{"compound": "Sn2HfSiO8", "space_group": "C2/m", "method": "PET-MAD-S 1.6 (machine-learned potential)", "GH [GPa]": 116.4, "VRH-averaged elastic modulus E [GPa]": 297.7, "Poisson's ratio (Voigt–Reuss–Hill average)": 0.278, "vL (polycrystal) [km/s]": 7.255, "transverse wave speed cT in a polycrystalline solid [km/s]": 4.022, "elastic-constant Debye temperature TD [K]": 599.8}
{"compound": "Si5C3", "space_group": "R3m", "system": "-1% uniaxial strain along [0001]", "method": "WC", "electronic DOS in a window of about ±0.2 eV centered on the Fermi energy [states/eV per atom]": 0.157}